Simulation summary

AlN (space group P63mc), (01-12) surface, wurtzite structure, 18.3 Å slab, with a stepped cut in a cell of 6.21 × 7.96 Å at 67°, on one of the slab's two faces, for the N atom 1.19 Å below the outermost atom by r2SCAN (remark: may depend on the slab's thickness) → Bader charge -2.39 e, minimum N-Al distance 1.845 Å
Al (space group Fm-3m), (310) surface, 15.8 Å slab, with a stepped cut in a cell of 6.31 × 7.98 Å, for the Al atom 1.07 Å below the outermost atom by r2SCAN → Bader charge 0.03 e, nearest-neighbor Al-Al distance 2.772 Å
NbC (space group #225), (110) face, 15.8 Å slab model cleaved along a stepped path, 4.48 Å by 6.34 Å cell, Nb atom 1.60 Å deeper than the atom nearest the vacuum by r2SCAN (remark: may depend on the slab's thickness; r2SCAN probably overstates the clean faces' magnetism) → Bader charge 1.69 e, minimum Nb-C distance 2.106 Å
Pt (space group #225), (110) face, 15.3 Å slab model cleaved along a stepped path, 2.79 Å by 7.88 Å cell, Pt atom 2.33 Å deeper than the atom nearest the vacuum by r2SCAN (remark: a lower, probably false magnetic state was set aside) → Bader charge -0.01 e, nearest-neighbor Pt-Pt distance 2.682 Å